According to a fit to the RPA's screening (on r²SCAN's bands), monoclinic Al₂CaO₄ [P2₁/m, No. 11] has an inverse screening length of 1.48 Å⁻¹.
At the r²SCAN+rVV10 level, orthorhombic CuYBaS₃ [Cmcm, No. 63] shows a cell volume per atom of 22.8 A^3/atom.
According to r2SCAN meta-GGA, tetragonal Zr₆CN₂ [P4₂/mnm, No. 136] has a shear elastic modulus of 99 GPa and an elastic modulus of 251 GPa.
At the r2SCAN meta-GGA level, interstitial He in NbRhP [Pnma] (remark: in a cell of 24 atoms) shows a single-atom helium binding energy in the host of -3.87 eV and an excess volume of the cell with one added He atom over the pristine cell of 8.9 Å^3.
At the r2SCAN meta-GGA level, tetragonal TiMgN₂ [I4₁/amd, No. 141] shows a formation energy of -1.53 eV/atom.
At the the study of a defect (r²SCAN, against HSE06's band edges, with one trapped carrier's self-interaction removed) level, a Naᵢ center in orthorhombic Ta₂ZnO₆ shows a defect formation energy (DFE) with EF at the center of the band gap, under defect-favoring growth conditions of 0.75 eV and a midgap interstitial formation energy E_form relative to the elemental phase of -1.19 eV.
According to DD-RSH-CAM with spin-orbit coupling, monoclinic CdMg₂Te₃ [Cc, No. 9] has a computed VBM–CBM gap of 2.95 eV.
At the r2SCAN meta-GGA level, triclinic AuBe₈Cd₁₅O₂₄ [P1, No. 1] shows a cell volume per atom of 12.1 A^3/atom.
At the r²SCAN+U level, rhombohedral Co₃Cu₃Te₂O₁₂ [R-3, No. 148] (remark: the magnetic order is undecided) shows a magnetization M of 0.30 Bohr magnetons per atom.
At the HSEsol level, Mg2CdTeSe2 [Cmc21] shows a formation energy of -1.08 eV/atom.
According to r2SCAN meta-GGA, monoclinic Cd(C₅H₃O₂N₂)(N₃) [P2₁/c, No. 14] has a magnetization M of 0.00 Bohr magnetons per atom.
According to r2SCAN meta-GGA, OsB [P-6m2] has a formation energy of -0.27 eV/atom.